Calculated properties

BaAl₂P₂ (space group P2₁/c); DFT (r2SCAN); C11: 92.2 GPa; C12: 20.5 GPa; C13: 38.9 GPa; C22: 80.2 GPa; C23: 37.0 GPa; C33: 83.2 GPa
CdBiSb (space group P1); r2SCAN+rVV10; C44: 27.1 GPa; C55: 15.1 GPa; C66: 13.9 GPa; C14: -1.6 GPa; C15: -5.0 GPa; C16: -4.4 GPa
Ni4CoFeS8 (space group F-43m); DFT (r2SCAN); C11: 121 GPa; C12: 69.4 GPa; C44: 44.8 GPa
CaCu₂F₉ (space group P321); DFT (r2SCAN); C11: 47.9 GPa; C12: 8.4 GPa; C13: 25.3 GPa; C33: 98.2 GPa; C44: 33.1 GPa; C14: -13.7 GPa
YMnGe (space group Pnma); DFT (r2SCAN); C11: 173 GPa; C12: 42.5 GPa; C13: 41.1 GPa; C22: 162 GPa; C23: 55.6 GPa; C33: 128 GPa
EuGe (space group Cmcm); DFT (r2SCAN); C11: 89.8 GPa; C12: 29.9 GPa; C13: 28.1 GPa; C22: 101 GPa; C23: 21.0 GPa; C33: 107 GPa
NiCr₃(PO₄)₄ (space group Pm); r2SCAN+U; C11: 164 GPa; C12: 31.8 GPa; C13: 55.6 GPa; C22: 195 GPa; C23: 23.6 GPa; C33: 177 GPa
CaLaZnIn (space group F4̄3m); DFT (r2SCAN); C11: 72.2 GPa; C12: 31.7 GPa; C44: 35.5 GPa
Sc6Ir2O (space group P21/c); DFT (r2SCAN); C44: 50.6 GPa; C55: 45.2 GPa; C66: 36.0 GPa; C15: 2.4 GPa; C25: -8.8 GPa; C35: -6.9 GPa
Pd₅AuBi₄ (space group I4); DFT (r2SCAN) (remark: elastically unstable); C16: -28.9 GPa
BaLa5In6 (space group P2/m); DFT (r2SCAN); C11: 82.2 GPa; C12: 38.5 GPa; C13: 21.4 GPa; C22: 48.5 GPa; C23: 26.7 GPa; C33: 69.6 GPa
Na₂PdO₃ (space group C2/m); DFT (r2SCAN); C44: 57.3 GPa; C55: 58.9 GPa; C66: 75.7 GPa; C15: -17.1 GPa; C25: 20.3 GPa; C35: 2.0 GPa